First-principles data

Task: estimate the r²SCAN+rVV10 result for the reaction HfCl4 → HfCl3* + Cl* at a full inhibitor layer of butanoic acid (bound by nPrCOOH + OH* → C4H7O2* + H2O; 5.0 per nm²) on a-HfO2 slab with 6.7 surface OH per nm² (1.19 nm² cell) (remark: not checked against measurements; one patch of a glass that a learned potential made; the inhibitors move aside, over an unknown barrier; the top may be a constrained point on the way into the layer; the top of the way in, as none of the reaction's own was located).
Answer: TS energy relative to separated reactants 0.64 eV and TS energy on the inhibited surface relative to that on the uninhibited surface, each at its best site 2.91 eV